Calculated properties

[the filling of voids (a learned potential's choice of filling)] magnesium manganese chromium oxide MgMn₂Cr₂O₈ [Imm2], element: Li: lithium uptake in atoms per formula unit = 1
[the filling of voids (a learned potential's choice of filling)] strontium gadolinium vanadium oxide SrGdVO₄ [I4mm], element: Li: lithium uptake in atoms per formula unit = 1
[the filling of voids (a learned potential's choice of filling)] FeF4 [Fdd2], element: Li: lithium uptake in atoms per formula unit = 1
[the filling of voids (a learned potential's choice of filling)] Cr2O3(AsO4) [P21]: lithium uptake in atoms per formula unit = 1
[the filling of voids (a learned potential's choice of filling)] chromium oxide Cr₃O₈ [P1̄], element: Li: lithium uptake in atoms per formula unit = 1
[the filling of voids (a learned potential's choice of filling)] Mn2CrO6 [P-1], element: Li: lithium uptake in atoms per formula unit = 1
[the filling of voids (a learned potential's choice of filling)] lithium nickel vanadate [Imma], element: Li: lithium uptake in atoms per formula unit = 1
[the filling of voids (a learned potential's choice of filling)] copper magnesium oxide Cu₂MgO₄ [P1̄], element: Li: lithium uptake in atoms per formula unit = 1